DFT results

Crystal & System & Functional & Remark & Base-10 logarithm of the desorption rate constant in s⁻¹ at 200 °C & Base-10 logarithm of the desorption rate constant in s⁻¹ at 300 °C & Base-10 logarithm of the desorption rate constant in s⁻¹ at 400 °C \\
\hline
Al(acac)I2 on the Al-terminated NiAl(100) surface & acac: acetylacetonate & detailed balance with unit sticking on optB88-vdW//rev-vdW-DF2 & the same calculation in rev-vdW-DF2 missed its lab check on binding energies & -21.7 & -14.6 & -9.6 \\
CF3C(O)CCOH on Rh(100) & - & detailed balance with unit sticking on optB88-vdW//rev-vdW-DF2 & the same calculation in rev-vdW-DF2 missed its lab check on binding energies & -26.8 & -18.6 & -12.9 \\
CH3N(CH3)CH2CHNCH3 surface species on a Ni2Al3(10-11) slab with aluminum termination & - & detailed balance with unit sticking on r2SCAN+rVV10//rev-vdW-DF2 & the same calculation in rev-vdW-DF2 missed its lab check on binding energies & -13.9 & -8.1 & -4.0 \\